1. LiAgAuSn [F-43m]: PET-OMat-S (machine-learned potential) (remark: without LO-TO splitting) highest phonon wavenumber at q = 0 (without LO–TO splitting) 270 cm-1
2. InGa3O6 [R3]: MACE-MPA-0 (machine-learned potential) cell volume per atom 11 A^3/atom
3. CoCu3 [Pmmm], biaxially strained by +2% in the (001) plane: PBEsol cell volume per atom 11 A^3/atom
4. gallium monoselenide, two-dimensional (2D) nanosheet, in-plane εxx = εyy = -2%: r2SCAN E_strained − E_unstrained 7.932 meV/atom, mean in-plane 2D stress (positive = tensile) -2.207 N/m